DFT results

r2SCAN+rVV10 predicts that the reaction GaCH3(g) → GaCH3* (adsorption of a growth species) on (2×2) reconstruction of clean GaAs(111)A (surface supercell of 1.66 nm²) (remark: not checked against measurements) has an energy change on adsorption ΔE of -0.94 eV.
DFT (r2SCAN) predicts that B on Si's site next to interstitial H in 4H-SiC in P63mc (4H polytype, charge 0, C3v symmetry) has a H-C bond distance at the defect in the 96-site cell with one k-point of 1.091 Å, a B-H bond distance at the defect in the 96-site cell with one k-point of 1.552 Å and a net μ_spin of 0 Bohr magnetons.
vdW-DF2 gives Hf(MeCp)2Me(OMe) adsorbed on Ru(0001), with a quarter layer of O in hcp hollows (2×2) (undissociated, 0.57 molecules/nm²) (remark: not checked against measurements; at best metastable, as a reacted form is lower in r2SCAN+rVV10) an Ead (negative values indicate attraction to the surface) of -0.79 eV.
r2SCAN+rVV10 predicts that SiCl₄ over fluorinated m-HfO₂(001) (7.6 F_br per nm²) (undissociated, 0.95 molecules/nm²) (remark: one of several forms of this termination; the surface is metastable, as it has a lower form; at best metastable, as a reacted form is lower in r2SCAN+rVV10) has a slab deformation energy of 0.04 eV, an energy cost of distorting the adsorbate from its free geometry to its adsorbed geometry of 0.02 eV, an interaction term of the adsorption energy, with adsorbate and surface in their deformed geometries of -0.63 eV, a nonlocal vdW term of the adsorption energy of -0.37 eV, a ΔZPE_ads of 0.02 eV and a highest-frequency harmonic mode of the adsorbate of 624 1/cm.